Calculated properties

| Formula | Symmetry | System | Theory | Remark | K 2p BE shift referenced to the K_i defect with charge +1 [eV] |
|---|---|---|---|---|---|
| quartz (SiO₂) | P3₂21 | Al_Si-Kᵢ associate, charge 0, atom: K with 8 O at 2.38 to 3.01 Å, 1 Al at 2.94 Å and 1 Si at 2.97 Å, part of the defect | PBEsol ΔSCF on r2SCAN geometries | such values missed their lab check, which had only other elements | -1.05 |